Simulation summary

## free-standing (100) slab of nonpolar orthorhombic (Pbcn) HfO2 with 6 cation layers, 4.9 × 5.7 × 5.2 Å cell setting, bare surfaces, lateral lattice parameters relaxed, areas from the unrelaxed slab
r2SCAN+rVV10 results
remark: not checked against measurements
average metal–oxygen bond distance for surface O bonded to 2 cations: 1.96 angstrom
⟨q_Bader⟩ of surface O_2c: -1.22 e
average metal–oxygen bond distance for surface O bonded to 3 cations: 2.08 angstrom
⟨q_Bader⟩ of surface O_3c: -1.30 e

## unsupported 8-cation-layer Hf0.5Zr0.5O2 (110) slab cleaved from the monoclinic P21/c phase, alternating Hf and Zr planes, +3% biaxial strain, clean surfaces
r2SCAN+rVV10 results
remark: not checked against measurements
average metal–oxygen bond distance for surface O bonded to 2 cations: 1.99 angstrom
⟨q_Bader⟩ of surface O_2c: -1.25 e
average metal–oxygen bond distance for surface O bonded to 3 cations: 2.13 angstrom
⟨q_Bader⟩ of surface O_3c: -1.32 e

## polar o-phase (Pca21) ZrO2 (001) film with 4 layers of metal ions and vacuum on both sides, polar c axis, bare surfaces, positive and negative faces defined by the polarization before relaxation
r2SCAN+rVV10 results
remark: not checked against measurements; the film left that phase as it relaxed, and what it became depends on the search
⟨dM–O⟩ for μ_2-O at the positive polar surface: 2.04 angstrom
mean net Bader charge of O coordinated to 2 metal atoms at the positive polar face: -1.28 e
⟨dM–O⟩ for μ_3-O at the positive polar surface: 2.07 angstrom
mean net Bader charge of O coordinated to 3 metal atoms at the positive polar face: -1.30 e
⟨dM–O⟩ for μ_4-O at the positive polar surface: 2.26 angstrom
mean net Bader charge of O coordinated to 4 metal atoms at the positive polar face: -1.37 e